First-principles data

Q: What does optB88-vdW//rev-vdW-DF2 give for SiF₃CH₃* → SiF₂CH₃* + F* on Si-terminated tetragonal MoSi₂(112) with 14.5 F/nm² preadsorbed (1.24 nm² surface supercell) (remark: the same calculation in rev-vdW-DF2 missed its lab check on clean surfaces' barriers; the surface itself rearranges; the layer rearranges into a higher form than its reference, and a lower one may exist; an adsorbed state may be short-lived; the layer has a lower arrangement that the search missed; counts from the reactant's rearranged layer; the top may be too high, as its layer is in a higher form than the reactant's; may include a further rebuilding of the surface)?
A: The reverse activation barrier from the separately adsorbed products is 1.29 eV.

Q: What does r²SCAN+rVV10//rev-vdW-DF2 give for CO* → C* + O* on CO-precovered Mo(110) (7.1 CO/nm²) (1.12 nm² surface supercell) (remark: the same calculation in rev-vdW-DF2 missed its lab check on clean surfaces' barriers; the layer rearranges into a higher form than its reference, and a lower one may exist; the barrier may be too high, as the path starts above the reactants' lowest state)?
A: The reverse activation barrier from the separately adsorbed products is 3.21 eV.

Task: estimate the RPBE//rev-vdW-DF2 result for the elementary step AlH(CH₃)₂* → AlH(CH₃)* + CH₃* over the Al termination of θ-CuAl₂(001) in the presence of 6.8 preadsorbed CH₃ species per nm² (1.46 nm² surface supercell) (remark: the surface itself rearranges; the layer rearranges into a higher form than its reference, and a lower one may exist; the saddle has no imaginary mode on a rigid slab).
Answer: reverse activation barrier from the separately adsorbed products 0.36 eV

Task: estimate the RPBE//rev-vdW-DF2 result for H₂ dissociation (H₂* → 2 H*) on Ru(0001) with 1.9 preadsorbed acac ligands per nm² (1.59 nm² cell, acac: acetylacetonate).
Answer: reverse activation barrier from the separately adsorbed products 0.64 eV and Ea,app (from the gas-phase reactant) -0.06 eV

Task: estimate the RPBE//rev-vdW-DF2 result for the reaction SiH4* → SiH3* + H* on Si-terminated C54-TiSi2(111) precovered with 17.6 Ti per nm² (1.36 nm² cell) (remark: the program warned about an electronic state; an adsorbed state may be short-lived; the saddle is mainly another motion than the bond's breaking).
Answer: reverse activation barrier from the separately adsorbed products 2.29 eV

Task: estimate the RPBE//rev-vdW-DF2 result for the dissociation of adsorbed C₂H₄ into adsorbed CH₂CH and H on CH₃C-precovered Rh(111) (6.0 CH₃C per nm²) (1.01 nm² surface supercell).
Answer: reverse activation barrier from the separately adsorbed products 0.71 eV and change in apparent activation energy relative to the clean surface, both measured from the gas phase 0.88 eV

Task: estimate the rev-vdW-DF2 result for the dissociation of adsorbed AlH(CH₃)₂ into adsorbed AlH(CH₃) and CH₃ on mixed Al/Sc-terminated Al₃Sc(111) precovered with 16.4 aluminum atoms per nm² (1.16 nm² surface supercell) (remark: this method missed its lab check on clean surfaces' barriers; the surface itself rearranges; an adsorbed state may be short-lived; counts from the reactant's rearranged layer).
Answer: reverse activation barrier from the separately adsorbed products 0.69 eV

Task: estimate the r²SCAN+rVV10//rev-vdW-DF2 result for the reaction Ni(Me-amd)2* → Ni(Me-amd)* + Me-amd* on Al/Ni-terminated NiAl(110) precovered with 4.9 CN per nm² (1.64 nm² cell, Me-amd: N,N'-dimethylacetamidinate) (remark: the same calculation in rev-vdW-DF2 missed its lab check on clean surfaces' barriers; the saddle has no imaginary mode on a rigid slab; the barrier may be too low, as DFT didn't follow the whole path).
Answer: reverse activation barrier from the separately adsorbed products 2.01 eV and Ea,app (from the gas-phase reactant) -2.58 eV

Task: estimate the r²SCAN+rVV10//rev-vdW-DF2 result for the reaction SiH4* → SiH3* + H* on Ni-terminated δ-Ni2Si(100) (axes b < a < c) precovered with 1.9 (EtCp) per nm² (1.57 nm² surface supercell) (remark: the same calculation in rev-vdW-DF2 missed its lab check on clean surfaces' barriers).
Answer: reverse activation barrier from the separately adsorbed products 0.01 eV and Ea,app (from the gas-phase reactant) -1.49 eV

Q: What does r²SCAN+rVV10//rev-vdW-DF2 give for the fragmentation of surface-bound RuCl(CO) into RuCl and CO adsorbates on Al-terminated RuAl(100) after preadsorption of 5.6 × 10¹⁴ I atoms/cm² (1.07 nm² surface supercell) (remark: the same calculation in rev-vdW-DF2 missed its lab check on clean surfaces' barriers; the surface itself rearranges; the barrier may be too high, as the path starts above the reactants' lowest state; the saddle has no imaginary mode on a rigid slab)?
A: The reverse activation barrier from the separately adsorbed products is 0.88 eV.

Q: What does rev-vdW-DF2 give for the reaction IrF* → Ir* + F* on Ir(211) precovered with 7.3 CO per nm² (1.09 nm² cell) (remark: this method missed its lab check on clean surfaces' barriers; the layer rearranges into a lower form than its reference; the layer has a lower arrangement that the search missed)?
A: The reverse activation barrier from the separately adsorbed products is 0.21 eV.